First-principles data

1. intermetallic NbV2Ir3 (P4/mmm, #123): DFT (r2SCAN) Im ε_inter at ħω = 0.5 eV 47, Im ε_inter at ħω = 0.75 eV 36, Im ε_inter at ħω = 1 eV 27, Im ε_inter at ħω = 1.25 eV 26, Im ε_inter at ħω = 1.5 eV 26, Im ε_inter at ħω = 2 eV 35
2. Mg3Pt2 (Immm): DFT (r2SCAN) Im ε_inter at ħω = 0.5 eV 23, Im ε_inter at ħω = 0.75 eV 16, Im ε_inter at ħω = 1 eV 14, Im ε_inter at ħω = 1.25 eV 16, Im ε_inter at ħω = 1.5 eV 12, Im ε_inter at ħω = 2 eV 7.8
3. LaY2SnC (lanthanum yttrium tin carbide) (P4/mmm, #123): DFT (r2SCAN) Im ε_inter at ħω = 0.5 eV 2.0, Im ε_inter at ħω = 0.75 eV 12, Im ε_inter at ħω = 1 eV 20, Im ε_inter at ħω = 1.25 eV 21, Im ε_inter at ħω = 1.5 eV 17, Im ε_inter at ħω = 2 eV 12
4. intermetallic Ca3Au4Sn (R-3m, #166): DFT (r2SCAN) Im ε_inter at ħω = 3 eV 7.3, Im ε_inter at ħω = 5 eV 4.9
5. Ca2Rh4GaGe3 (calcium rhodium gallium germanide) (P-4m2, #115): DFT (r2SCAN) Im ε_inter at ħω = 0.5 eV 87, Im ε_inter at ħω = 0.75 eV 57, Im ε_inter at ħω = 1 eV 35, Im ε_inter at ħω = 1.25 eV 30, Im ε_inter at ħω = 1.5 eV 20, Im ε_inter at ħω = 2 eV 14
6. intermetallic La2Pt3Zn4In (P-4m2, #115): DFT (r2SCAN) Im ε_inter at ħω = 0.5 eV 79, Im ε_inter at ħω = 0.75 eV 47, Im ε_inter at ħω = 1 eV 36, Im ε_inter at ħω = 1.25 eV 27, Im ε_inter at ħω = 1.5 eV 20, Im ε_inter at ħω = 2 eV 13
7. YMgIn (P-62m): DFT (r2SCAN) Im ε_inter at ħω = 0.5 eV 19, Im ε_inter at ħω = 0.75 eV 33, Im ε_inter at ħω = 1 eV 42, Im ε_inter at ħω = 1.25 eV 36, Im ε_inter at ħω = 1.5 eV 37, Im ε_inter at ħω = 2 eV 24
8. W2As3 (tungsten arsenide) (C2/m, #12): DFT (r2SCAN) Im ε_inter at ħω = 0.5 eV 30, Im ε_inter at ħω = 0.75 eV 34, Im ε_inter at ħω = 1 eV 28, Im ε_inter at ħω = 1.25 eV 19, Im ε_inter at ħω = 1.5 eV 18, Im ε_inter at ħω = 2 eV 14
9. Sr2YSe3 (strontium yttrium selenide) (P-3m1, #164): r²SCAN+rVV10 Im ε_inter at ħω = 0.5 eV 0.01, Im ε_inter at ħω = 0.75 eV 0.49, Im ε_inter at ħω = 1 eV 18, Im ε_inter at ħω = 1.25 eV 5.5, Im ε_inter at ħω = 1.5 eV 2.4, Im ε_inter at ħω = 2 eV 0.68
10. La2Rh4P3 (I-4m2): DFT (r2SCAN) Im ε_inter at ħω = 3 eV 13, Im ε_inter at ħω = 5 eV 9.7
11. La3RhAl3Ge2 (lanthanum rhodium aluminum germanide) (P-62m, #189): DFT (r2SCAN) Im ε_inter at ħω = 3 eV 20, Im ε_inter at ħω = 5 eV 7.8
12. intermetallic MnGa2Al6 (P-62m, #189): DFT (r2SCAN) Im ε_inter at ħω = 3 eV 21, Im ε_inter at ħω = 5 eV 4.1
13. intermetallic NbMn4Ir (F-43m, #216): DFT (r2SCAN) Im ε_inter at ħω = 0.5 eV 61, Im ε_inter at ħω = 0.75 eV 46, Im ε_inter at ħω = 1 eV 48, Im ε_inter at ħω = 1.25 eV 45, Im ε_inter at ħω = 1.5 eV 44, Im ε_inter at ħω = 2 eV 33
14. Co4Be3B (cobalt beryllium boride) (P4/mmm, #123): DFT (r2SCAN) Im ε_inter at ħω = 0.5 eV 64, Im ε_inter at ħω = 0.75 eV 30, Im ε_inter at ħω = 1 eV 15, Im ε_inter at ħω = 1.25 eV 12, Im ε_inter at ħω = 1.5 eV 12, Im ε_inter at ħω = 2 eV 17
15. Y6CuSe3S2 (C2/m, #12): DFT (r2SCAN) Im ε_inter at ħω = 0.5 eV 34, Im ε_inter at ħω = 0.75 eV 34, Im ε_inter at ħω = 1 eV 29, Im ε_inter at ħω = 1.25 eV 21, Im ε_inter at ħω = 1.5 eV 13, Im ε_inter at ħω = 2 eV 7.0
16. intermetallic Ba2PdGaAl6 (R-3m, #166): DFT (r2SCAN) Im ε_inter at ħω = 3 eV 17, Im ε_inter at ħω = 5 eV 3.7